compound, symmetry, system, theory, remark, average electron effective mass [m₀]
Sc3In3Ga2BAl3N12, P3, -, PBEsol, -, 0.23
In2AlGaS3Se, "Pm, monoclinic", -, PBEsol, -, 0.37
3R-molybdenum diselenide, "R3m, rhombohedral", "freestanding sheet, layer count 4", r2SCAN, -, 0.65
Al4PAs2Sb, "P-42m, tetragonal", -, PBE, -, 0.17
Mo2S3Se, -, freestanding sheet, WC, -, 0.44
Cd3Ga2GeO8, "Cm, monoclinic", -, PBE, -, 0.13
platinum zinc oxide PtZnO2, "P4/nmm, tetragonal", "freestanding sheet, layer count 2", PBE, doubtful: the result may have an error that comes from the set-up or the analysis, 0.16
ZnCd3Cl6Br2, P3m1, -, PBE+D3, -, 0.34
zinc cadmium mercury sulfide Zn3Cd2HgS6, "P1, triclinic", -, GLLB-SC, -, 0.17
CuAg3SO, "R3m, rhombohedral", -, PBE+U, -, 0.40
Sn2GeSeTe2, P3m1, -, LDA, doubtful: the gap is so narrow that the bands may be inverted, 0.11
indium gallium selenide InGaSe2, "R3m, rhombohedral", -, PBE+D3(BJ), -, 0.08
ZnGeHfSnO6, "R3, rhombohedral", -, PBEsol, -, 0.60
cesium potassium thallium oxide CsK3Tl4O4, "P1, triclinic", -, PBEsol, -, 0.40
ε-indium monoselenide, "P-6m2, hexagonal", "freestanding sheet, layer count 3", PBE+D3(BJ), -, 0.14
GaAl4As3Sb2, "R3m, rhombohedral", -, rSCAN, -, 0.09
Ga2AlAs2Sb, "Cm, monoclinic", -, LDA, doubtful: the gap is so narrow that the bands may be inverted, 0.02
Sn2PtS2Se4, Cm, -, PBE+D3(BJ), doubtful: the gap is so narrow that the bands may be inverted, 0.34
SiGe5C6, "P31m, trigonal", -, GLLB-SC, -, 0.34
Ga2AlInO6, R3, -, PBEsol, -, 0.23
GaAl3PSb2As, "Pm, monoclinic", -, PBE+D4, -, 0.17
MgZnInAl3O8, Cm, -, r2SCAN, -, 0.33
Hf2Zr2S4TeSe3, P1, -, PBEsol, -, 1.13
magnesium cadmium mercury telluride Mg2CdHgTe4, "Cm, monoclinic", -, PBE, -, 0.10